First-principles data

According to DFT (PBE), hexagonal CdIn in P-6m2 has a N(E) within ~0.2 eV of EF of 0.450 states/eV per atom and a ⟨vF⟩ of 12.63 10⁵ m/s.

At the DFT (PBE) level, PtNiGe2 in Pmc21 (+2% uniaxial strain along [001]) shows a N(E) within ~0.2 eV of EF of 0.302 states/eV per atom, a ΔE vs. the undeformed cell of 2.155 meV per atom and an applied uniaxial stress (σ > 0 for tension) of 2.127 GPa.

According to vdW-DF2, rhombohedral CoCu3 in R-3m (biaxial ε∥ = -1.5%, (11-20) plane) has a N(E) within ~0.2 eV of EF of 0.631 states/eV per atom, a ⟨vF⟩ of 4.554 10⁵ m/s, a spin polarisation in the vicinity of the Fermi level of -51.18 %, a maximum local spin moment of 1.686 Bohr magnetons, a ΔE vs. the undeformed cell of 3.584 meV per atom and a half-trace of the in-plane stress tensor (compression negative) of -3.185 GPa.

At the DFT (PBE) level, monoclinic Pt2CoNiSi4 in Pm shows a N(E) within ~0.2 eV of EF of 0.284 states/eV per atom.